First-principles data

When an O atom (of a hydroxyl; neighbours Ga at 2.01 Å (which has 5 O), Ga at 2.11 Å (5 O), Zn at 2.19 Å (4 O); H at 0.967 Å; 0.97 Å from the defect) at interstitial H (charge -1; as a hydroxyl; nearest metals Ga at 2.5 Å, Zn at 2.6 Å, Ga at 2.7 Å, Zn at 2.8 Å and Ga at 3.0 Å) in amorphous Ga-Zn mixed oxide with a molar Ga-to-Zn ratio of 5:1 is calculated with LAK ΔSCF on r2SCAN geometries (remark: a learned potential made the glass; metals trap two of the electrons; without the cell's charged background, about 0.2 eV higher per unit of positive charge), the core-level O 1s binding-energy shift (relative to its element's mean in the defect-free film) is 0.83 eV.
We ran LAK ΔSCF on r2SCAN geometries on an O atom (neighbours Ga at 1.86 Å (which has 4 O), Ga at 1.87 Å (5 O), In at 2.05 Å (5 O); 3.35 Å from the defect) at an O vacancy (charge 0; the missing O was bonded to 1 In and 2 Ga; nearest metals Ga at 1.3 Å, Ga at 1.4 Å, In at 2.6 Å, Ga at 3.3 Å and In at 3.7 Å) in amorphous In-Ga mixed oxide with a molar In-to-Ga ratio of 1:5 (remark: not checked against measurements; a learned potential made the glass) and found that its core-level O 1s binding-energy shift (relative to its element's mean in the defect-free film) is 0.18 eV.